DFT results

Task: estimate the r2SCAN result for Y₂AuGa (No. 11).
Answer: B0 80 GPa